First-principles data

- Ge (Fd-3m) with Tl on 3.12% of the Ge sites (1.4×10²¹ cm⁻³), periodic array of neutral dopants, at the undoped r2SCAN lattice, no spin-orbit coupling, conduction band edge taken at L: HSE06 on r2SCAN geometries (remark: this method missed its lab check) absorption-edge blueshift 0.672 eV, optical effective mass of the valence-band holes 0.312 m0, unscreened plasma energy ħω_p 2.46 eV
- F-43m GaAs host with silicon incorporated at 3.12% of the arsenic lattice positions (6.9×10²⁰ cm⁻³), periodic array of neutral dopants, at the undoped r2SCAN lattice, no spin-orbit coupling: TASK on r2SCAN geometries (remark: the same calculation in HSE06 missed its lab check) rigid-band blue shift of the absorption edge of the undoped host at the same hole density 0.421 eV, m_opt (pristine host, rigid-band model, equal hole density) 0.400 m0, bare plasma energy for the same number of holes in the rigid bands of the undoped host 1.54 eV
- F-43m InP host with sulfur incorporated at 1.56% of the phosphorus lattice positions (3.1×10²⁰ cm⁻³), periodic array of neutral dopants, at the undoped r2SCAN+rVV10 lattice, no spin-orbit coupling: r²SCAN (remark: the same calculation in HSE06 missed its lab check; the sampled k-points may miss some valleys) upward shift of the absorption onset energy (pristine host, same electron density, uniform neutralising background) 0.887 eV, conductivity effective mass of the undoped host with an equal electron concentration in jellium 0.258 m0, unscreened plasma energy E_p of the undoped host with an equal conduction-electron density on a uniform positive background 1.28 eV
- F-43m InAs host with germanium incorporated at 1.56% of the arsenic lattice positions (2.8×10²⁰ cm⁻³), periodic array of neutral dopants, at the undoped r2SCAN+rVV10 lattice, no spin-orbit coupling: TASK on r2SCAN geometries (remark: the same calculation in HSE06 missed its lab check) rigid-band blue shift of the absorption edge of the undoped host at the same hole density 0.245 eV, m_opt (pristine host, rigid-band model, equal hole density) 0.451 m0, bare plasma energy for the same number of holes in the rigid bands of the undoped host 0.922 eV
- In2O3 (Ia-3) doped on O sites at an atomic ratio F/(F + O) = 4.17% (1.9×10²¹ cm⁻³), periodic array of neutral dopants, at the undoped r2SCAN lattice, no spin-orbit coupling: LAK on r2SCAN geometries (remark: the same calculation in HSE06 missed its lab check) optical bandgap increase with E_F raised rigidly in the undoped host bands to give the same electron count 1.680 eV, electron effective mass from the plasma frequency (undoped host, rigid bands, same n) 0.463 m0, bare plasma energy for the same number of electrons in the rigid bands of the undoped host 2.39 eV
- In2O3 (Ia-3) doped on In sites at an atomic ratio Ge/(Ge + In) = 6.25% (1.9×10²¹ cm⁻³), periodic array of neutral dopants, site beside 6 O, at the undoped r2SCAN lattice, site symmetry -3, no spin-orbit coupling: HSE06 on r2SCAN geometries (remark: this method missed its lab check; another form is close in energy, and other methods may prefer it) optical bandgap increase with E_F raised rigidly in the undoped host bands to give the same electron count 1.735 eV, electron effective mass from the plasma frequency (undoped host, rigid bands, same n) 0.440 m0, bare plasma energy for the same number of electrons in the rigid bands of the undoped host 2.45 eV
- InGaZnO4 (R3m) with Ta on 11.1% of the Ga sites (1.4×10²¹ cm⁻³), crystal with Ga and Zn in separate layers, periodic array of neutral dopants, at the undoped r2SCAN lattice, no spin-orbit coupling: HSE06 on r2SCAN geometries (remark: this method missed its lab check) optical bandgap increase with E_F raised rigidly in the undoped host bands to give the same electron count 1.902 eV, electron effective mass from the plasma frequency (undoped host, rigid bands, same n) 0.619 m0, bare plasma energy for the same number of electrons in the rigid bands of the undoped host 2.46 eV
- substitutional Ge_(1−x)Al_x (Fd-3m, x = 3.12%, [Al] = 1.4×10²¹ cm⁻³), periodic array of neutral dopants, at the undoped r2SCAN lattice, no spin-orbit coupling, conduction band edge taken at L: r²SCAN (remark: the same calculation in HSE06 missed its lab check) absorption-edge blueshift 0.905 eV, optical effective mass of the valence-band holes 0.321 m0, unscreened plasma energy ħω_p 2.42 eV
- tungsten-doped β-Ga2O3 (C2/m) at a doping level of 9.5×10²⁰ cm⁻³ (2.5% of the gallium sites), periodic array of neutral dopants, site beside 6 O, at the undoped r2SCAN lattice, no spin-orbit coupling: LAK on r2SCAN geometries (remark: the same calculation in HSE06 missed its lab check; dopant states pin the Fermi level, so the carrier count is an estimate) optical bandgap increase with E_F raised rigidly in the undoped host bands to give the same electron count 0.150 eV, electron effective mass from the plasma frequency (undoped host, rigid bands, same n) 0.290 m0, bare plasma energy for the same number of electrons in the rigid bands of the undoped host 0.425 eV
- germanium-doped R3m InGaZnO4 with a dopant concentration of 1.4×10²¹ cm⁻³ (11.1% of the indium sites), crystal with Ga and Zn in separate layers, periodic array of neutral dopants, at the undoped r2SCAN lattice, no spin-orbit coupling: TASK on r2SCAN geometries (remark: the same calculation in HSE06 missed its lab check) optical bandgap increase with E_F raised rigidly in the undoped host bands to give the same electron count 1.265 eV, electron effective mass from the plasma frequency (undoped host, rigid bands, same n) 0.476 m0, bare plasma energy for the same number of electrons in the rigid bands of the undoped host 1.99 eV
- hexagonal GaN (P63mc) with S substituting for 2.78% of the N atoms (1.2×10²¹ cm⁻³), periodic array of neutral dopants, at the undoped r2SCAN lattice, no spin-orbit coupling: HSE06 on r2SCAN geometries (remark: this method missed its lab check) optical bandgap increase with E_F raised rigidly in the undoped host bands to give the same electron count 1.528 eV, electron effective mass from the plasma frequency (undoped host, rigid bands, same n) 0.446 m0, bare plasma energy for the same number of electrons in the rigid bands of the undoped host 1.94 eV
- F-43m InP host with carbon incorporated at 1.56% of the phosphorus lattice positions (3.1×10²⁰ cm⁻³), periodic array of neutral dopants, at the undoped r2SCAN+rVV10 lattice, no spin-orbit coupling: TASK on r2SCAN geometries (remark: the same calculation in HSE06 missed its lab check) rigid-band blue shift of the absorption edge of the undoped host at the same hole density 0.213 eV, m_opt (pristine host, rigid-band model, equal hole density) 0.487 m0, bare plasma energy for the same number of holes in the rigid bands of the undoped host 0.932 eV
- hexagonal GaN (P63mc) with Zn substituting for 2.78% of the Ga atoms (1.2×10²¹ cm⁻³), periodic array of neutral dopants, at the undoped r2SCAN lattice, no spin-orbit coupling: LAK on r2SCAN geometries (remark: the same calculation in HSE06 missed its lab check) absorption-edge blueshift 0.139 eV
- F-43m GaAs host with carbon incorporated at 3.7% of the arsenic lattice positions (8.1×10²⁰ cm⁻³), periodic array of neutral dopants, at the undoped r2SCAN lattice, no spin-orbit coupling: LAK on r2SCAN geometries (remark: the same calculation in HSE06 missed its lab check) rigid-band blue shift of the absorption edge of the undoped host at the same hole density 0.454 eV, m_opt (pristine host, rigid-band model, equal hole density) 0.431 m0, bare plasma energy for the same number of holes in the rigid bands of the undoped host 1.61 eV
- Bi-doped Ge (Fd-3m, 3.4×10²⁰ cm⁻³, 0.781 at.% substitutional Bi), periodic array of neutral dopants, at the undoped r2SCAN lattice, no spin-orbit coupling, conduction band edge taken at L: LAK on r2SCAN geometries (remark: the same calculation in HSE06 missed its lab check) optical bandgap increase with E_F raised rigidly in the undoped host bands to give the same electron count 0.260 eV, electron effective mass from the plasma frequency (undoped host, rigid bands, same n) 0.158 m0, bare plasma energy for the same number of electrons in the rigid bands of the undoped host 1.72 eV
- rhombohedral (R3m) InGaZnO4 in which 6.25% of the In is replaced by Ti ([Ti] = 7.7×10²⁰ cm⁻³), crystal with Ga and Zn in separate layers, periodic array of neutral dopants, at the undoped r2SCAN lattice, no spin-orbit coupling: TASK on r2SCAN geometries (remark: the same calculation in HSE06 missed its lab check; dopant states pin the Fermi level, so the carrier count is an estimate) optical bandgap increase with E_F raised rigidly in the undoped host bands to give the same electron count 0.765 eV, electron effective mass from the plasma frequency (undoped host, rigid bands, same n) 0.376 m0, bare plasma energy for the same number of electrons in the rigid bands of the undoped host 1.41 eV